DFT results

Np-237 Moessbauer spectrometry of monoclinic K2ScNpSe4 (space group P2/m) was studied in r²SCAN+rVV10, where its isomer shift against NpAl2 (Np) equals 21 mm/s.
Within DFT-r2SCAN, Np-237 Moessbauer spectrometry of trigonal NaHgNpBr6 (space group P312) is found to have an isomer shift against NpAl2 (Np) of 28 mm/s.
The 237Np Mössbauer spectrum of Cs2Sc2NpTe6 (space group C2/m) was studied in r²SCAN+rVV10, where its isomer shift against NpAl2 (Np) equals 4 mm/s.
Within DFT-r2SCAN, Np-237 Moessbauer spectrometry of orthorhombic KNpO3 (space group Pnma) is found to have an isomer shift against NpAl2 (Np) of -35 mm/s.
Np-237 Moessbauer spectrometry of monoclinic Na2NpSe3 (space group C2/m) was studied in r²SCAN+rVV10, where its isomer shift against NpAl2 (Np) equals 1 mm/s.
Np-237 Moessbauer spectrometry of monoclinic In2NpBr4Cl2 (space group C2/m) was studied in DFT-r2SCAN, where its isomer shift against NpAl2 (Np) equals -3 mm/s.
Within r²SCAN+rVV10, the 237Np Mössbauer spectrum of Rb2Ag2NpSe4 (space group C2/m) is found to have an isomer shift against NpAl2 (Np) of 4 mm/s.
Np-237 Moessbauer spectrometry of CsCl-type neptunium arsenide was studied in DFT-r2SCAN, where its isomer shift against NpAl2 (Np) equals 8 mm/s and its quadrupole coupling (Np) equals 0.00 mm/s.
Within r²SCAN+rVV10, the 237Np Mössbauer spectrum of Rb4PaNp3S8 (space group R-3m) is found to have an isomer shift against NpAl2 (Np) of 22 mm/s.
The 237Np Mössbauer spectrum of K3PaNp2O9 (space group C2) was studied in DFT-r2SCAN, where its isomer shift against NpAl2 (Np) equals -36 mm/s.
Within DFT-r2SCAN, Np-237 Moessbauer spectrometry of cubic K4CdNp3O12 (space group Im-3m) is found to have an isomer shift against NpAl2 (Np) of -61 mm/s.
Within DFT-r2SCAN, Np-237 Moessbauer spectrometry of tetragonal K2NpMoO6 (space group I4/mmm) is found to have an isomer shift against NpAl2 (Np) of -54 mm/s.
Np-237 Moessbauer spectrometry of orthorhombic KZnNpSe3 (space group Cmcm) was studied in r²SCAN+rVV10, where its isomer shift against NpAl2 (Np) equals 24 mm/s.
Np-237 Moessbauer spectrometry of rhombohedral Pb2HgNpO6 (space group R3) was studied in DFT-r2SCAN, where its isomer shift against NpAl2 (Np) equals -60 mm/s.
Np-237 Moessbauer spectrometry of rhombohedral PaNpO4 (space group R-3m) was studied in DFT-r2SCAN, where its isomer shift against NpAl2 (Np) equals 27 mm/s.
Within DFT-r2SCAN, the 237Np Mössbauer spectrum of RbCoNp2S4 (space group Cmcm) is found to have an isomer shift against NpAl2 (Np) of 23 mm/s.
Np-237 Moessbauer spectrometry of monoclinic Ba2PdNpS6 (space group C2/m) was studied in r²SCAN+rVV10, where its isomer shift against NpAl2 (Np) equals -11 mm/s.
Within r²SCAN+rVV10, Np-237 Moessbauer spectrometry of rhombohedral Rb4CrNp3S8 (space group R-3m) is found to have an isomer shift against NpAl2 (Np) of 16 mm/s.
Within DFT-r2SCAN, the 237Np Mössbauer spectrum of Np2TcIr3P4 (space group P-4m2) is found to have an isomer shift against NpAl2 (Np) of 21 mm/s.
Within DFT-r2SCAN, Np-237 Moessbauer spectrometry of tetragonal Cs4NpF10 (space group I4/m) is found to have an isomer shift against NpAl2 (Np) of -57 mm/s.
Within DFT-r2SCAN, the 237Np Mössbauer spectrum of Rb4NpO5 (space group I4) is found to have an isomer shift against NpAl2 (Np) of -55 mm/s.
The 237Np Mössbauer spectrum of CaNpTiO6 (space group P-31c) was studied in DFT-r2SCAN, where its isomer shift against NpAl2 (Np) equals -60 mm/s.
The 237Np Mössbauer spectrum of HgZn2NpO6 (space group P-1) was studied in DFT-r2SCAN, where its isomer shift against NpAl2 (Np) equals -59 mm/s.
Np-237 Moessbauer spectrometry of monoclinic Li3ScNp2Se6 (space group C2/m) was studied in DFT-r2SCAN, where its isomer shift against NpAl2 (Np) equals 22 mm/s.
Np-237 Moessbauer spectrometry of monoclinic Cs2GaNpBr6 (space group C2/m) was studied in DFT-r2SCAN, where its isomer shift against NpAl2 (Np) equals 28 mm/s.
Np-237 Moessbauer spectrometry of monoclinic Cs2Sr2NpO6 (space group C2/m) was studied in DFT-r2SCAN, where its isomer shift against NpAl2 (Np) equals -60 mm/s.
The 237Np Mössbauer spectrum of K2Ba2NpO6 (space group C2/m) was studied in DFT-r2SCAN, where its isomer shift against NpAl2 (Np) equals -60 mm/s.
Within r²SCAN+rVV10, Np-237 Moessbauer spectrometry of monoclinic Rb2LaNpSe4 (space group P2/m) is found to have an isomer shift against NpAl2 (Np) of 24 mm/s.
Within DFT-r2SCAN, Np-237 Moessbauer spectrometry of trigonal BaInNpO6 (space group P-31c) is found to have an isomer shift against NpAl2 (Np) of -81 mm/s, a quadrupole coupling (Np) of 4.25 mm/s, a field gradient Vzz (Np) of 2.17 ×10²¹ V/m² and a field gradient's asymmetry (Np) of 0.00.
Within DFT-r2SCAN, Np-237 Moessbauer spectrometry of tetragonal Rb3NpF8 (space group I4/mmm) is found to have an isomer shift against NpAl2 (Np) of -35 mm/s.
Np-237 Moessbauer spectrometry of monoclinic K2PbNpS4 (space group P2/m) was studied in r²SCAN+rVV10, where its isomer shift against NpAl2 (Np) equals -2 mm/s.
Np-237 Moessbauer spectrometry of orthorhombic CsUNpO6 (space group Imma) was studied in DFT-r2SCAN, where its isomer shift against NpAl2 (Np) equals -38 mm/s.